Computed values

HgCd2ZnS4 (space group No. 31) / HSE / computed band gap: 1.9 eV
P63/mmc Co(10-10) on P3121 GaPO4(0001), fit 2 / r²SCAN+rVV10 / shortest nearest-neighbour distance across the interface: 1.96 angstrom / interface dipole potential: -1.17 eV
AgInSe2 (101) with a NaBr (100) overlayer, lattice match 2 / r²SCAN+rVV10 / work of separation W_sep: 0.196 J m⁻² / shortest nearest-neighbour distance across the interface: 2.86 angstrom / interface dipole potential: -0.833 eV
CsF (110) with an AlSb (110) overlayer, lattice match 3 / r²SCAN+rVV10 / work of separation W_sep: 0.899 J m⁻² / shortest nearest-neighbour distance across the interface: 1.80 angstrom / interface dipole potential: 4.69 eV